Computed values

## CuSiO3 (Pmma, No. 51), +3% strain along [010], no Poisson relaxation
HSE06+D3(BJ) results
remark: not the ground state; without LO-TO splitting
top zone-centre optical mode: 1112 cm^-1

## RbNbO3 (P4mm, No. 99), keeping the KNbO3 lattice
r2SCAN results
calculated smallest valence-to-conduction band gap at the same k-point: 2.800 eV

## NaLuO2 (P63/mmc)
WC results
remark: doubtful: it includes the strain energy of another functional's geometry
ΔEf: -2.94 eV atom⁻¹

## SrBiSe3 (C2/m, No. 12)
PBEsol results
directionally averaged hole effective mass (harmonic mean): 0.282 m_e
G_VRH: 12.20 GPa
aggregate Young's modulus Y (VRH): 32.37 GPa
Hill-averaged Poisson ratio: 0.327
isotropic aggregate VP: 2.906 km/s

## W3MoSe2Te6 (P3m1, No. 156)
rVV10 results
volume: 25.2 Å³/atom

## Cd2OTe (Pnma, No. 62)
SevenNet-l3i5 (machine-learned potential) results
ΔEf: -0.61 eV atom⁻¹

## Ca2Si3GeO10 (P-1, No. 2)
r2SCAN results
remark: without LO-TO splitting
top zone-centre optical mode: 1008 cm^-1

## Ru5Ni (P-6m2, No. 187), 5 GPa
r2SCAN-L results
volume: 13.1 Å³/atom

## Cs2PbF6 (P-3m1, No. 164)
PBE0 results
lowest Γ-point phonon frequency excluding acoustic modes (imaginary reported as negative): 46.60 cm^-1

## W2MoPd (P4/mmm, No. 123)
HSE06 results
density of electronic states g(E) within roughly 0.2 eV on either side of the Fermi level: 0.675 states/eV per atom
average band velocity magnitude at EF: 4.155 10⁵ m/s
G_VRH: 87.10 GPa
aggregate Young's modulus Y (VRH): 237.2 GPa
c11: 372.1 GPa
c12: 256.4 GPa

## SrCaSeTe (R3m, No. 160)
MS2 results
remark: doubtful: it includes the strain energy of another functional's geometry
ΔEf: -1.96 eV atom⁻¹

## Ba4Zr3PbO12 (Im-3m, No. 229)
AM05 results
me*: 0.37 m_e